Crystal  System  Method  Remark  ⁹¹Zr anisotropic hyperfine coupling constant b (A∥ = a + 2b) [MHz]
monoclinic zirconium oxide  Ti–Mg defect pair (TiZr–MgZr), charge -1, spin 1/2, about C1 symmetry, nucleus: Zr with 7 O at 2.03 to 2.26 Å, 2.21 Å from the atom with the most spin  PBEsol on HSE06 geometries  this charge is never the stable one; the isotropic part lacks core polarization  0.40